{"compound": "amorphous oxide with a metal composition of In:Ga:Zn = 5:1:6", "system": "In atom (bonded to 5 O; 3.80 Å from the defect) at interstitial H (charge -1; as H on metal; nearest metals Zn at 1.6 Å, In at 2.0 Å, Zn at 2.4 Å, Zn at 2.6 Å and Zn at 3.2 Å)", "method": "DFT-r2SCAN", "remark": "not checked against measurements; a learned potential made the glass; usually not the lowest form at this charge; includes a lasting rearrangement of the glass; without the cell's charged background, about 0.2 eV higher per unit of positive charge; with the core hole its sign may differ", "initial-state ΔBE(In 1s) vs. the In mean in the defect-free film [eV]": -0.07, "initial-state In 1s core-level binding energy shift relative to the same atom in the defect-free structure [eV]": -0.14}
{"compound": "amorphous In-Zn-O with In:Zn = 2:1", "system": "In atom (bonded to 5 O; 2.60 Å from the defect) at an O vacancy holding two H (charge +2; as one H on metal and a hydroxyl; the missing O was bonded to 4 In; nearest metals In at 2.1 Å, In at 2.3 Å, In at 2.3 Å, In at 2.7 Å and Zn at 3.7 Å)", "method": "DFT-r2SCAN", "remark": "not checked against measurements; a learned potential made the glass; without the cell's charged background, about 0.2 eV higher per unit of positive charge; with the core hole its sign may differ", "initial-state ΔBE(In 1s) vs. the In mean in the defect-free film [eV]": 0.15, "initial-state In 1s core-level binding energy shift relative to the same atom in the defect-free structure [eV]": 0.24}